| Formula | System | Theory | Remark | Result |
|---|---|---|---|---|
| LaAlO₃ in non-crystalline form | reaction Al-O + CH3OH → Al-OCH3 + H-O of one molecule with one Al-O bond, attack on Al in one AlO4 unit, breaking a representative 1.81 Å bond to O with 2 Al and 2 La neighbors at 94°, 97° and 158° to that bond | PBE0-D3(BJ) on r2SCAN+rVV10 geometries | a learned potential made the glass; the attacked bond doesn't fully break | calculated E_g(Γ) at the transition state 6.03 eV; calculated product-state energy gap of the cell at the Gamma point 6.05 eV |
| amorphous Al3O3N | reaction Al-N + HCl → Al-Cl + H-N of one molecule with one Al-N bond, at one 1.84 Å bond picked as typical, with the attacked Al bonded to 1 O and 3 N, and the leaving N to 4 Al at angles of 102°, 107° and 118° to the bond | PBE0-D3(BJ) on r2SCAN+rVV10 geometries | a learned potential made the glass; the molecule falls apart with no barrier; the attacked bond doesn't fully break | calculated product-state energy gap of the cell at the Gamma point 5.81 eV |
| In₂O₃ in non-crystalline form | reaction In-O + H2 → In-H + H-O of one molecule with one In-O bond, for a single typical 2.23 Å bond, target In 6-fold coordinated by O, leaving O 4-fold by In at 101°, 103° and 114° to the bond | PBE0-D3(BJ) on r2SCAN+rVV10 geometries | a learned potential made the glass; reducing the cations instead may be far more favourable | calculated E_g(Γ) at the transition state 2.90 eV; calculated product-state energy gap of the cell at the Gamma point 2.65 eV |
| amorphous InGaZnO4 | reaction In-O + H2S → In-SH + H-O of one molecule with one In-O bond, at one 2.19 Å bond picked as typical, with the attacked In bonded to 6 O, and the leaving O to 4 In at angles of 108°, 112° and 139° to the bond | r2SCAN+rVV10 | a learned potential made the glass | calculated band gap E_g at Γ of the pristine host (no molecule present) 1.49 eV; calculated reactant-state energy gap of the cell at the Gamma point (molecule alongside) 1.16 eV |